Compound & Symmetry & Case & Theory & Result \\
\hline
Pd2Co2Ni2Si3 & Amm2 & - & DFT (PBEsol) & electronic DOS in a window of about ±0.4 eV centered on the Fermi energy 0.770 states/eV per atom \\
hexagonal Co$_{6}$Ge$_{6}$Li & P6/mmm, No. 191 & - & HSE06 hybrid DFT & electronic DOS in a window of about ±0.4 eV centered on the Fermi energy 0.299 states/eV per atom \\
hexagonal CuLa$_{2}$Si$_{2}$Zn & P$\bar{6}$m2, No. 187 & v$_\text{Si}$[0] (next to 3 Zn), supercell of 24 atoms & optB88-vdW & electronic DOS in a window of about ±0.4 eV centered on the Fermi energy 0.759 states/eV per atom \\
monoclinic Al$_{3}$HfNiRh$_{2}$Zr$_{2}$ & Cm, No. 8 & v$_\text{Rh}$[0], supercell of 27 atoms & HSE06 hybrid DFT & electronic DOS in a window of about ±0.4 eV centered on the Fermi energy 0.453 states/eV per atom \\
tetragonal FeIr$_{6}$Pt & P4/mmm, No. 123 & Co$_\text{Ir}$ (next to 2 Fe, 8 Ir and 2 Pt), substituted fraction x = 1/24 & r2SCAN meta-GGA & electronic DOS in a window of about ±0.4 eV centered on the Fermi energy 1.014 states/eV per atom; spin polarization ratio near the Fermi energy 11.38 %; total spin magnetic moment of the cell 15.78 Bohr magnetons; maximum site-projected spin moment 3.218 Bohr magnetons \\
Ni2AgTe3 & P-3m1 & I substituting for Te, 1 in 18 & DFT-LDA & electronic DOS in a window of about ±0.4 eV centered on the Fermi energy 0.357 states/eV per atom \\
Lu4Se3S & Pm-3m & neutral Lu vacancy (next to 2 S and 4 Se), 32-atom cell & DFT (PBEsol) & electronic DOS in a window of about ±0.4 eV centered on the Fermi energy 0.413 states/eV per atom \\
cubic N$_{4}$YZr$_{3}$ & Pm$\bar{3}$m, No. 221 & v$_\text{Y}$[0], supercell of 32 atoms & DFT (PBEsol) & electronic DOS in a window of about ±0.4 eV centered on the Fermi energy 0.246 states/eV per atom \\
tetragonal CuGaZr$_{4}$ & I422, No. 97 & - & WC & electronic DOS in a window of about ±0.4 eV centered on the Fermi energy 1.091 states/eV per atom \\
Pd6Cu2Ge & P-62m & neutral Cu-on-Pd antisite (13-fold site), 27-atom cell & r2SCAN+D3(BJ) & electronic DOS in a window of about ±0.4 eV centered on the Fermi energy 0.475 states/eV per atom \\
tetragonal P$_{5}$ScY$_{4}$ & I4/m, No. 87 & Li$_\text{i}$[0], supercell of 30 atoms & MGGAC & electronic DOS in a window of about ±0.4 eV centered on the Fermi energy 0.110 states/eV per atom \\
Nb4VN5 & P-6m2 & H substituting for N (site 2 of 3), 1 in 20 & HSE03 & electronic DOS in a window of about ±0.4 eV centered on the Fermi energy 0.180 states/eV per atom \\
trigonal CN$_{5}$Ta$_{2}$W$_{4}$ & P3m1, No. 156 & v$_\text{W}$[0] (site 1 of 4), supercell of 48 atoms & r2SCAN+D3(BJ)-ATM+SOC & electronic DOS in a window of about ±0.4 eV centered on the Fermi energy 0.293 states/eV per atom \\
orthorhombic Ba$_{2}$Ga$_{3}$GeZn$_{4}$ & C222, No. 21 & Hg$_\text{Ga}$ (5-fold site), substituted fraction x = 1/9 & HSE06 hybrid DFT & electronic DOS in a window of about ±0.4 eV centered on the Fermi energy 0.383 states/eV per atom \\
rhombohedral BiCa$_{2}$Sb & R3m, No. 160 & Bi$_\text{i}$[0], supercell of 32 atoms & r2SCAN+SOC & electronic DOS in a window of about ±0.4 eV centered on the Fermi energy 0.306 states/eV per atom \\
trigonal Al$_{5}$NiPt$_{3}$ & P3m1, No. 156 & Ni$_\text{i}$[0], supercell of 36 atoms & HSE06 hybrid DFT & electronic DOS in a window of about ±0.4 eV centered on the Fermi energy 0.394 states/eV per atom \\
Fe4PtNi3 & P4/mmm & Mn substituting for Ni (site 1 of 3), 1 in 12 & r2SCAN meta-GGA & electronic DOS in a window of about ±0.4 eV centered on the Fermi energy 0.642 states/eV per atom; spin polarization ratio near the Fermi energy -56.73 %; total spin magnetic moment of the cell 59.44 Bohr magnetons; maximum site-projected spin moment 3.607 Bohr magnetons \\
Hf3ZrS7Te & Pm & neutral H interstitial, 24-atom cell & HSE06+D3(BJ) & electronic DOS in a window of about ±0.4 eV centered on the Fermi energy 0.190 states/eV per atom \\
orthorhombic PdSn$_{3}$Sr$_{2}$ & Fmmm, No. 69 & - & AM05+U & electronic DOS in a window of about ±0.4 eV centered on the Fermi energy 0.453 states/eV per atom \\
trigonal AgAl$_{3}$Ge$_{2}$La$_{3}$ & P31m, No. 157 & v$_\text{Ge}$[0], supercell of 27 atoms & DFT (PBEsol) & electronic DOS in a window of about ±0.4 eV centered on the Fermi energy 0.516 states/eV per atom \\
hexagonal rubidium cobalt trichloride (RbCoCl$_{3}$) & P6$_{3}$/mmc, No. 194 & Cu$_\text{Co}$, substituted fraction x = 1/6 & HSE06 hybrid DFT & electronic DOS in a window of about ±0.4 eV centered on the Fermi energy 0.000 states/eV per atom; total spin magnetic moment of the cell 16 Bohr magnetons; maximum site-projected spin moment 2.676 Bohr magnetons \\
L1₂-ordered AgPt$_{3}$ & - & Re$_\text{Ag}$, substituted fraction x = 1/8 & AM05 & electronic DOS in a window of about ±0.4 eV centered on the Fermi energy 0.948 states/eV per atom \\
tetragonal C$_{2}$HfNTi$_{2}$ & I4mm, No. 107 & - & r2SCAN meta-GGA & electronic DOS in a window of about ±0.4 eV centered on the Fermi energy 0.246 states/eV per atom \\
tetragonal AuBaGeZn$_{2}$ & I4mm, No. 107 & Cd$_\text{Au}$, substituted fraction x = 1/5 & DFT-LDA & electronic DOS in a window of about ±0.4 eV centered on the Fermi energy 0.382 states/eV per atom \\